Simulation summary

Q: What does r2SCAN give for the B_Ga–Mn_Ga complex in hexagonal gallium(III) nitride (charge +2, Cs symmetry, local vibrational mode: the 4th highest of 8 found about its light atoms, mostly of atoms other than the defect's B, in a phonon gap)?
A: The highest single-atom kinetic energy fraction of the mode among 3 N neighbors at 1.53 Å from the defect B atom is 0.48, the fraction of the mode's kinetic energy on an N atom 1.53 Å from the defect's B (2nd largest fraction among 3 such atoms) is 0.23, the mode KE fraction on one nearby N is 0.06 and the KE(N)/KE(mode) for N at 1.53 Å from defect B (3rd highest ratio of 3 such atoms) is 0.02.